ωB97X-D3(BJ) run on gaseous La(NMe2)3⁻, doublet, anion of: tris(dimethylamido)lanthanum finished: net atomic charge of lanthanum in the Hirshfeld scheme = 0.22 e, Hirshfeld charge on each NMe2 ligand = -0.40 e, Hirshfeld ρ_s(La) = 0.88, net Hirshfeld spin per N(CH3)2 fragment = 0.04
rev-vdW-DF2 run on a single Zr adatom on bare ZrN(100) (remark: the same calculation in r2SCAN+rVV10 missed its lab check on metal adatoms; the program warned about an electronic state) finished: E_ads (vs. isolated atom, negative = bound) = -4.236 eV
hybrid DFT (HSE06) run on hafnon (HfSiO4), hafnium-site titanium paired with a silicon antisite on the hafnium site, charge +1, spin 1/2, about C1 symmetry, nucleus: O with 1 Si at 1.64 Å and 2 Hf at 2.14 to 2.24 Å, 2.54 Å from the atom with the most spin (remark: the sign means little, as η is near 1) finished: eQV_zz/h at the ¹⁷O nucleus = -2.22 MHz, asymmetry parameter η = 0.96
TASK run on V_O + F near the interface of a-HfO2 on a-Al2O3, at a depth of 1.9 Å in amorphous HfO2 from interface 1 (remark: one site in one model; a nearby site is lower; a lower state of another sort isn't counted; the same calculation in HSE06 missed its lab check) finished: trap energy E_T − E_V for the +1/-1 transition, with respect to the a-HfO2 valence band = 4.07 eV
r2SCAN+rVV10 run on a shorted capacitor of polar (Pca21) Hf0.5Zr0.5O2 (111) between Ru(0001) electrodes, 6 cation planes thick, ordered alloy, hcp Ru strained to fit the film, abrupt single-domain model, polarization counted from cubic fluorite, with V in place of all the outermost cations and 1/2 O added for each outermost cation at its top interface, polarized toward the top interface, at the interface that the polarization points toward (remark: not checked against measurements; the film became distorted at an interface; the film reconstructed here) finished: interfacial O–Ru contact density (O in the film, Ru in the electrode) = 11.0 per nm², smallest interatomic separation between film-side O and electrode-side Ru = 1.98 angstrom, mean contact distance between the film's oxygen and the electrode's ruthenium atoms = 2.05 angstrom, interfacial V–Ru contact density (V in the film, Ru in the electrode) = 15.5 per nm², smallest interatomic separation between film-side V and electrode-side Ru = 2.45 angstrom, mean contact distance between the film's vanadium and the electrode's ruthenium atoms = 3.07 angstrom
HSE06 on r2SCAN geometries run on amorphous indium gallium zinc oxide with an atomic ratio of In:Ga:Zn = 10:1:1, O atom (bonded to 4 In; 3.53 Å from the defect) at interstitial H (charge +1; as a hydroxyl; nearest metals In at 2.8 Å, Zn at 2.8 Å, In at 2.9 Å, Ga at 3.4 Å and In at 3.7 Å) (remark: such values missed their lab check; a learned potential made the glass; includes a lasting rearrangement of the glass) finished: ¹⁷O quadrupole coupling constant (C_Q) = 2.69 MHz
DD-PBE0 on HSE06 geometries run on wurtzite AlN (P63mc), Mg on Al's site next to Zn on Al's site, charge 0, spin 1, about Cs symmetry, nucleus: Mg with 4 N at 2.00 to 2.06 Å, part of the defect, 2.06 Å from the atom with the most spin finished: e²qQ/h for ²⁵Mg = 8.31 MHz, spin-up minus spin-down electron count in the atom's Voronoi cell = 0.006 electrons
r2SCAN-D4/SMD//B3LYP-D4 with no outer waters run on aqueous conversion of [Mg(C6H5O2)(H2O)4]⁺ (octahedral, singlet, ligand bound by 1 phenolic O and 1 phenolic OH, protonated at coordinated phenolic O) to [Mg(C6H5O2)(H2O)5]⁺ (octahedral, singlet, ligand bound by 1 phenolic O, protonated at phenolic O), balanced by liquid water; ligand, in any protonation state: catecholate (remark: not checked against measurements) finished: standard ΔG at 25 °C = 6.2 kJ mol⁻¹
RPBE on r2SCAN+rVV10 geometries run on short-circuited Pt(111)/Hf0.5Zr0.5O2(111)/Pt(111) capacitor with the film in the ferroelectric Pca2_1 phase, 6 cation planes thick, ordered alloy, fcc Pt strained to fit the film, abrupt single-domain model, polarization counted from cubic fluorite, with 1/2 O removed and 1/2 N added for each outermost cation at its top interface, polarized away from the top interface (remark: not checked against measurements; an electrode reconstructed in the reference capacitor) finished: Φ_n(top interface) − Φ_n(stoichiometric top interface) = -0.31 eV
DFT (r2SCAN) run on Nb4N3 (I4/mmm), Ni migration by the vacancy mechanism, on Nb's site, paired with a vacancy of Nb (remark: not checked against measurements; a lower path may be missing; activation energies built on it missed their lab check) finished: activation energy for migration within the (001) plane = 3.59 eV, upper-bound activation energy for migration in three dimensions = 3.63 eV, E_saddle,max (solute hops) − E_min (solute–vacancy pair) = 0.84 eV
DFT (r2SCAN) run on amorphous indium gallium zinc oxide with an atomic ratio of In:Ga:Zn = 2:3:1, Ga atom (neighbours O at 1.88, 1.92 and 1.95 Å; H at 1.51 Å; nearest metal Ga at 3.05 Å; 1.51 Å from the defect) at an O vacancy holding one H (charge -1; as H on metal; the missing O was bonded to 2 In and 2 Ga; nearest metals In at 1.6 Å, In at 2.1 Å, Ga at 2.2 Å, Ga at 2.3 Å and Zn at 3.4 Å) (remark: such values missed their lab check; a learned potential made the glass; metals trap two of the electrons, and in HSE06 such forms are almost never as stable as charge +1; the sign means little, as η is near 1) finished: nuclear quadrupole coupling constant C_Q of ⁷¹Ga = -35.8 MHz, electric field gradient asymmetry parameter = 0.93
transition-state theory on rev-vdW-DF2//r2SCAN+rVV10 run on α-cristobalite SiO2(101) with 4.9 single silanols per nm², etch step (*O)SiF3 + HF(g) + MeOH(g) → *OH + CH3OH(g) + SiF4(g) (HF breaking the last Si-O back bond, with MeOH as the proton's relay; once the site has reacted with 2 HF), 1.63 nm² cell (remark: r2SCAN+rVV10 missed its lab check on barriers; the products lie above the transition state; the saddle may be that of another motion) finished: base-10 logarithm of the first-order rate constant in s⁻¹ for reaction of the adsorbed reactant at 25 °C = 0.9, base-10 logarithm of the first-order rate constant in s⁻¹ for reaction of the adsorbed reactant at 250 °C = 5.4, base-10 logarithm of the first-order rate constant in s⁻¹ for reaction of the adsorbed reactant at 600 °C = 7.8
DFT (PBEsol) run on Cu2Al3 (P-3m1, #164), chlorine interstitial, after kicking one copper atom out of its site (remark: not checked against measurements; a lower pair with a displaced host atom isn't counted) finished: formation energy above that of the most favorable Cl site, at the Cu-rich extreme where the formation energy of a native defect falls to zero = 0.00 eV, formation energy above that of the most favorable Cl site, at the Al-rich extreme where the formation energy of a native defect falls to zero = 0.26 eV, formation energy above that of the most favorable Cl site, for chemical potentials at the middle of their allowed range = 0.06 eV
r2SCAN with HSE06 band edges run on antiferroelectric PbZrO3, lead-site chromium, 4g site, CN = 4 (O), average bond length 2.50 Å, in the chemical-potential limit that most favours it, Δμ_Cr = -2.4 eV and Δμ_Pb = 0 eV vs. the elements (remark: not converged with the cell's size; not checked against measurements) finished: defect formation energy ΔH_D,q (q = -2, E_F = E_V) = 9.18 eV
DFT (PBEsol) run on Ta at the Σ7 (111) twist grain boundary in fcc Cu, one solute atom per 1.16 nm² (remark: only its sign in r2SCAN was checked against measurements) finished: Rice-Wang change in work of separation per solute atom, solute at its most stable site on either fracture surface (negative if embrittling) = 0.08 eV
PBEsol on HSE06 geometries run on ordered Hf0.5Zr0.5O2 (Pc, #7), hafnium-site tantalum paired with oxygen-site carbon, polar orthorhombic phase, Hf and Zr in alternate (001) planes, charge 0, spin 1/2, on the O site with 2 Hf and 1 Zr at a mean 2.11 Å, about C1 symmetry, nucleus: O with 2 Hf at 2.05 to 2.15 Å and 1 Zr at 2.14 Å, 2.72 Å from the atom with the most spin (remark: this charge is never the stable one) finished: ¹⁷O Fermi contact term = -14.1 MHz, axial component of the ¹⁷O hyperfine tensor, (A∥ − A_iso)/2 = -6.95 MHz, eQV_zz/h at the ¹⁷O nucleus = 1.41 MHz, spin-up minus spin-down electron count in the atom's Voronoi cell = 0.047 electrons